{"compound": "CsRbK2Au2Bi2", "space_group": "Pm", "method": "DFT (r2SCAN)", "remark": "doubtful", "ε_∞ (isotropic average)": 7.556, "isotropically averaged refractive index n(λ → ∞)": 2.749}
{"compound": "Cr2Ru5Ir intermetallic", "space_group": "I4/mmm", "method": "WC", "remark": "not the ground state; doubtful", "mean density of states in a window of roughly ±0.4 eV centred on E_F [states/eV per atom]": 1.131}
{"compound": "NaZr2BiTe2 (sodium zirconium bismuth telluride)", "space_group": "R-3m", "method": "DFT (PBEsol)", "mean density of states in a window of roughly ±0.2 eV centred on E_F [states/eV per atom]": 0.413, "G_H [GPa]": 21.37, "aggregate Young's modulus Y (VRH) [GPa]": 55.73, "elastic tensor component C11 [GPa]": 74.20, "elastic tensor component C12 [GPa]": 35.84, "elastic tensor component C13 [GPa]": 35.55}
{"compound": "ordered Cd0.2Zn0.8S", "space_group": "R3m", "method": "Stillinger-Weber (force field)", "wavenumber of the lowest-lying optical phonon at the Brillouin zone centre (negative if imaginary) [1/cm]": 46.84}
{"compound": "ordered AlAs0.8Sb0.2", "space_group": "I-4m2", "system": "+1% uniaxial strain along [001]", "method": "DFT (r2SCAN)", "calculated E_g (direct) [eV]": 1.533}
{"compound": "FrCs2I3Br6", "space_group": "C2/m", "system": "on the lattice of FrCs2I3Cl6", "method": "hybrid DFT (HSE06)", "calculated bandgap energy [eV]": 2.74}
{"compound": "AgCd2InS4", "space_group": "I-42m", "method": "SevenNet-l3i5+D3(BJ) (machine-learned potential)", "volume [Å3/atom]": 24.7}
{"compound": "B1 CaO", "method": "r²SCAN+rVV10", "calculated bandgap energy [eV]": 4.15, "measured": "band gap 7.0 eV"}